## La2ScFeO6 in P-1
GGA-PBEsol results
remark: not the ground state; doubtful
theoretical largest energy gap near the Fermi level: 0.548 eV

## BaIn2O4 in Fd-3m
MACE-MPA-0 (machine-learned potential) results
formation enthalpy: -2.02 eV/atom

## Sc₄GaTe₂Se in P2/m, neutral V_{Te} (site 1 of 2), pure-element reservoirs, 32-atom supercell
GGA-PBEsol results
energy of formation: 3.47 eV

## FeNiZn₂ in P4/mmm, (110)-oriented surface, 7.4 Å thick film
vdW-DF2 results
remark: doubtful: it includes the strain energy of another functional's geometry
specific surface energy: 1.07 J/m²

## CaHOF in Pmn21, (010) surface, 11.1 Å film
GGA-PBEsol results
theoretical minimum direct band gap: 5.068 eV

## MnSb₂S₄ in P1̄, Cl_{S} (site 2 of 4), on 1 of 16 sublattice sites
rVV10 results
remark: not the ground state; doubtful: the moment doesn't fit the electron count, so bands are partly filled on this k-mesh
total spin magnetic moment of the cell: 19.62 μ_B
highest spin moment of any atom: 4.250 μ_B

## Ga2AlNP2 in I-4m2, (100) surface, 5.5 Å film
SOGGA results
ionisation energy: 5.01 eV

## RhPdAs in P6̄2m, (101̄0)-oriented surface, 16.7 Å thick film
GGA-PBEsol results
specific surface energy: 1.61 J/m²

## 1T-PdS₂
rVV10 results
DOS within ~0.4 eV of EF: 0.358 states/eV per atom

## CuSbS₂ in C2/c, (001)-oriented surface, 10.6 Å thick film
GGA-PBEsol results
electron affinity (EA): 4.73 eV
observed: CuSbS2 (phase not stated): electron affinity = 3.43 eV (measured ionisation energy minus 300 K indirect gap, XPS and optical absorption)

## Cd2GaNO2 in Cmc21
HSE results
volume per atom: 14.5 Å3/atom

## Ba₄CaF₁₀ in I4/m, (101)-oriented surface, 10.2 Å thick film
HISS+SOC results
remark: doubtful: it includes the strain energy of another functional's geometry
specific surface energy: 0.53 J/m²

## RuTlOCl₄, Te_{Cl} in a sheet, on 1 of 16 sublattice sites
HSE results
remark: doubtful
E_vac − EF: 6.77 eV

## KUF₆ in R3̄, (112̄0)-oriented surface, 7.7 Å thick film
r²SCAN results
highest spin moment of any atom: 0.860 μ_B

## Rh5AgIn4 in P4/mmm, (101) surface, 6.2 Å film
HSE results
theoretical Eg: 0.00 eV

## Pt₃In in C2/m, neutral Nᵢ, 32-atom supercell, Pt-rich conditions
r2SCAN+SOC results
remark: doubtful: it includes the strain energy of another functional's geometry
energy of formation: 2.92 eV

## SrGa2B2O7 in R32, Ge substituting for B, 1 in 8
HSE results
substitutional energy: 3.99 eV

## HfPt₆Cu in P4/mmm, Zn_{Cu}, on 1 of 4 sublattice sites
HSE results
substitutional energy: -1.30 eV

## CaYS₂ in P4/mmm, (110)-oriented surface, 11.0 Å thick film
MVS results
DOS within ~0.2 eV of EF: 0.277 states/eV per atom

## La₂TeH₄ in R3̄m, P_{Te}, 25% P doping
ωB97X results
total spin magnetic moment of the cell: 1 μ_B
highest spin moment of any atom: 0.359 μ_B

## Ba₅AuAg₄ in P4/mmm
r²SCAN results
formation enthalpy: -0.34 eV/atom

## Sr2Zn4InAl3 in P-4m2, neutral Sr interstitial, 30-atom cell
r²SCAN results
DOS within ~0.4 eV of EF: 0.355 states/eV per atom

## Y₃As₂Bi in P3̄m1, neutral Bi_{As}, 24 atoms/cell
r²SCAN results
mean radial displacement of the defect's first coordination shell (positive outward): 0.104 Å
maximum displacement of a host atom from its unrelaxed position: 0.112 Å

## La3Al2Sn2 in Immm
WC results
remark: doubtful: it includes the strain energy of another functional's geometry
formation enthalpy: -0.65 eV/atom

## CoAl₂S₄ in I4₁/amd, P_{S}, on 1 of 16 sublattice sites
r²SCAN results
remark: not the ground state; doubtful: the moment doesn't fit the electron count, so bands are partly filled on this k-mesh
total spin magnetic moment of the cell: 11.23 μ_B
highest spin moment of any atom: 2.423 μ_B

## Ta₃NbZn₁₂ in P6̄m2
r2SCAN+D3(BJ)-ATM+SOC results
DOS within ~0.4 eV of EF: 0.501 states/eV per atom

## TiNb₂Mo₃ in Amm2, (010)-oriented surface, 4.6 Å thick film
HISS+SOC results
DOS within ~0.2 eV of EF: 0.924 states/eV per atom

## Y₃RhPd₂InSn₂ in Amm2
GGA-PBEsol results
formation enthalpy: -0.94 eV/atom

## Cd3HgSeTe3 in P3m1, Sb substituting for Te (next to 4 Cd), 1 in 12
PET-MAD-S 1.6 (machine-learned potential) results
substitutional energy: 1.52 eV

## Ca₄Ir₂Rh₂AlGa in C2
GGA-PBEsol results
DOS within ~0.4 eV of EF: 0.474 states/eV per atom
Hill-averaged shear modulus GH: 39.92 GPa
Hill Young's modulus EH: 104.7 GPa
maximum phonon frequency at Γ (simulation cell): 362.4 cm-1
E_mix (ref. Ca₂IrRhGa and Ca₂IrRhAl, both Imm2): 0.015 meV per atom
isotropic Poisson ratio (VRH): 0.312

## CdVO₃ in Pnma, (100)-oriented surface, 14.3 Å thick film
r²SCAN results
magnetization M: 0.20 Bohr magnetons per atom

## WRuNiSi₃ in R3m, (112̄0)-oriented surface, 7.8 Å thick film
LDA results
remark: doubtful: it includes the strain energy of another functional's geometry
specific surface energy: 2.03 J/m²